Calculated properties

PBEsol+DMFT gives NbWSiC3 [Cm] a maximum long-time d-shell magnetic moment in the paramagnetic phase of 0.025 μB, a max. d-shell μ_inst of 1.620 μB and a QP mass enhancement of 1.029.
DFT-HSE06 gives the point defect Al_In⁰ (site 2 of 4) in ordered In₀.₈₇₅Al₀.₁₂₅Sb [Amm2, no. 38] (supercell of 32 atoms) a computed largest Eg near the Fermi energy of 0.529 eV and a computed highest occupied to lowest unoccupied eigenvalue gap of 0.529 eV.
DFT (LDA) predicts that the point defect Vac_Cr⁰ in CrAl [P4/nmm, no. 129] (supercell of 32 atoms) has a total magnetic moment per cell of 0.000 μB and a largest atomic spin magnetic moment of 0.000 μB.
rMS-RPBEl predicts that Rh3Cu3Ni2 [Amm2] (remark: doubtful) has a total magnetic moment per atom of 0.39 Bohr magnetons per atom.
DFT-PBEsol predicts that the point defect Li_Au in Y₃Ru₂Au [P4/mmm, no. 123] (substituted fraction x = 1/4) has a ΔE_sub of 1.41 eV.
DFT-r2SCAN predicts that the point defect Vac_Sc⁰ (site 1 of 2) in YSc₂In₃N₆ [Cm, no. 8] (supercell of 24 atoms) has a total magnetic moment per cell of 3.001 μB and a largest atomic spin magnetic moment of 0.373 μB.
DFT-r2SCAN gives Sr₃PbTe₄ (110) [P4/mmm, no. 123] (9.8-Å-thick slab) a specific surface energy of 0.32 J/m^2.
DFT-r2SCAN gives AlB3N4 [P-43m] a cell parameter a of 3.823 Å.
DFT-r2SCAN predicts that a freestanding sheet of ZrTi₂SnSe₈ has a cell parameter a of 6.443 Å, a lattice parameter b of 7.429 Å and a thickness d from the bottommost to the topmost atom of 3.129 Å.
DFT-r2SCAN predicts that the point defect Va_Zr⁰ (site 1 of 2) in Zr₃V₂C₅ [R-3m, no. 166] (supercell of 40 atoms) has an electronic density of states near the Fermi level (within about 0.4 eV) of 0.365 states/eV per atom.
PET-MAD-S 1.6+D3(BJ) (machine-learned potential) predicts that LiYI₂Br₂ [P2/m, no. 10] has an atomic volume of 32.9 Å³ per atom.
HISS predicts that TcP₃ (010) [Pnma, no. 62] (7.7-Å-thick slab) has a work function Φ of 4.70 eV.
TM gives Ni substituting for Pt (next to 6 Pt and 6 Rh) in Rh2Pt7 [P-31m] (1 in 21) a largest atomic spin magnetic moment of 0.001 μB.
optB86b-vdW predicts that the point defect H_O in scheelite-type strontium molybdate(VI) [I4₁/a, no. 88] (12.5% H substitution) has a total magnetic moment per cell of 1 μB.
DFT-HSE06 gives the point defect Mo_Ti⁰ in TiTa₃Mo₄ [P4/mmm, no. 123] (supercell of 32 atoms) an electronic density of states near the Fermi level (within about 0.4 eV) of 0.777 states/eV per atom.
MACE-MPA-0+D3(BJ) (machine-learned potential) predicts that double perovskite La₂ZnPtO₆ (010) (8.6-Å-thick slab) has a specific surface energy of 1.48 J/m^2.